First-principles data

| Formula | System | Method | Remark | Result |
|---|---|---|---|---|
| FeI$_2$(CO)$_2$(g) dissociating to FeI$_2$(CO)(g) and CO(g) | - | PBE0-D3(BJ)//ωB97X-D3(BJ) | not checked against measurements; a ground state's spin is unsure | bond dissociation energy at 0 K 0.69 eV |
| interstitial H in a stack of amorphous Al$_2$O$_3$ between W(110) electrodes with 6.2 more O per nm² | z = 8.6 Å from the electrode's outer plane, interface 1, within a-Al$_2$O$_3$, 8.8×10¹³ cm⁻² | HSE06 | one site in one model | charge state q(E$_F$ = E$_F$,electrode) -1 e; defect-induced gain in Bader electrons of the electrode -0.47; d(H–Al), shortest bond of the H atom 1.6 Å; Bader partial charge of H -0.75 e |